Simulation summary

[PBEsol+D3(BJ)] CsSnBi intermetallic (#186), (101̄0) surface plane, thickness t = 4.0 Å: computed band gap = 0.29 eV
[HSE06] Nb6PtGa (I4/mmm), (100) surface, 7.1 Å film: computed band gap = 0.00 eV
[PBEsol] alpha-AgGaO₂ (#166): shear modulus (Hill average) = 49.53 GPa, Young's modulus (Hill average) = 134.4 GPa, elastic constant C11 = 245.1 GPa, elastic constant C12 = 89.95 GPa, elastic constant C13 = 84.17 GPa, elastic constant C33 = 438.9 GPa
[PBEsol] Ti₂MoMn₃ intermetallic, film with its surfaces parallel to the (110) planes, t ≈ 8 Å, outermost Mn atoms replaced with Co: mean distance to the nearest neighbour = 2.445 Å, height between the outermost atoms = 6.341 Å, distance from a replaced site to the nearest atom of the rest of the film = 2.399 Å
[OFR2] hafnium iron germanide (HfFe₄Ge₆) (#121): computed band gap = 0.32 eV
[LDA] Sr₂PtSn₆ intermetallic (#164), (0001) surface plane, thickness t = 18.0 Å (remark: doubtful: it includes the strain energy of another functional's geometry): surface energy = 0.82 J/m2
[optB88-vdW] Sc₃Ru₂Au intermetallic (#123), (1 0 1) surface plane, thickness t = 12.3 Å: work function = 3.68 eV
[PBEsol] chalcopyrite AgAlS₂, Pt-on-Al substitution, substituted fraction x = 1/10: net spin moment of the cell = 2.998 μB, largest spin moment on one atom = 0.915 μB